We ran PBEsol on rutile TiO2 with 1 Ti replaced by Dy and 1 O by F in a supercell of 16 formula units (most stable configuration found, fully relaxed cell, monoclinic Cm, parent rutile axes with a ≤ b, monodomain, constant strain, T = 0 K) (remark: the same calculation in r2SCAN+rVV10 missed its lab check; the rutile cell can't hold a distortion that may lower it; the cell is polar, so this may be a frozen ferroelectric's response; undoped rutile TiO2 comes out much too soft) and found that its smallest principal static dielectric constant εs,min is 42.0, its second-largest eigenvalue of the total (electronic + ionic) dielectric tensor is 297 and its largest principal component of the total (electronic + ionic) static dielectric tensor is 310.